{"formula": "LiBSe2", "sg": "I-42d, #122", "case": "-1% [001] uniaxial strain", "xc": "r2SCAN meta-GGA", "directionally averaged hole effective mass (harmonic mean) [m₀]": 0.389, "median optical excitation energy [eV]": 6.386, "energy relative to the unstrained structure [meV atom⁻¹]": 0.262, "tension-positive uniaxial stress [GPa]": -0.426}
{"formula": "C10H6Tl2F4N4", "sg": "C2/m, #12", "xc": "r2SCAN+D3(BJ)", "remark": "doubtful", "directionally averaged hole effective mass (harmonic mean) [m₀]": 2.444}
{"formula": "MgMn5Te6", "sg": "P3m1, #156", "xc": "HSE06 hybrid DFT", "directionally averaged hole effective mass (harmonic mean) [m₀]": 0.356, "largest local spin magnetic moment μ_spin [μB]": 4.554}
{"formula": "SrHOCl", "sg": "P63mc, #186", "xc": "DFT (PBEsol)", "remark": "doubtful", "directionally averaged hole effective mass (harmonic mean) [m₀]": 4.184}
{"formula": "Ba2CPNIBr", "sg": "Pm, #6", "xc": "DFT (PBEsol)", "remark": "doubtful", "directionally averaged hole effective mass (harmonic mean) [m₀]": 1.806}
{"formula": "MgSc2GeO6", "sg": "R3", "xc": "DFT (PBEsol)", "remark": "doubtful", "directionally averaged hole effective mass (harmonic mean) [m₀]": 2.359}
{"formula": "IrTeBr", "sg": "P3m1, #156", "xc": "HSE06 hybrid DFT", "remark": "doubtful", "directionally averaged hole effective mass (harmonic mean) [m₀]": 0.860}
{"formula": "Ba3SnS4", "sg": "P4/mmm, #123", "xc": "BEEF-vdW", "directionally averaged hole effective mass (harmonic mean) [m₀]": 0.279}
{"formula": "C6Al2Cl10N2S4", "sg": "P-1, #2", "case": "pressure: 1 GPa", "xc": "DFT-LDA", "directionally averaged hole effective mass (harmonic mean) [m₀]": 2.442}
{"formula": "Li2ReCl6", "sg": "P-31m, #162", "xc": "r2SCAN meta-GGA", "remark": "not the ground state; doubtful", "directionally averaged hole effective mass (harmonic mean) [m₀]": 3.310}
{"formula": "NaHSe", "sg": "P21/m, #11", "case": "+1.5% shear deformation between [001] and [010]", "xc": "DFT (PBEsol)", "directionally averaged hole effective mass (harmonic mean) [m₀]": 0.564, "energy relative to the unstrained structure [meV atom⁻¹]": 0.066, "shearing stress (τ) [GPa]": 0.076}
{"formula": "C7H10O5", "sg": "P1, #1", "xc": "r2SCAN+rVV10", "remark": "doubtful", "directionally averaged hole effective mass (harmonic mean) [m₀]": 6.862}